Calculated properties

| Formula | Space group | Theory | Total magnetization [μB per formula unit] |
|---|---|---|---|
| Th4CmO10 | I4/mmm | DFT (r2SCAN) | 0.00 |